DFT results

PET-OMat-S (machine-learned potential) run on Fe2AsI (space group P-6m2) finished: lowest zone-centre optic mode frequency (negative when imaginary) = 62.45 cm^-1
PBE0@PBE run on SnGeSi2O8 (space group P3m1) finished: calculated VBM–CBM gap = 5.76 eV
DFT (r2SCAN) run on TaH2 (space group Fm-3m) finished: average volume per atom = 7.7 Å³ per atom
DFT-LDA run on Ge8S3Se4Te (space group Pm), [001]–[010] shear strain: +4.5% finished: effective mass of electrons = 0.23 m0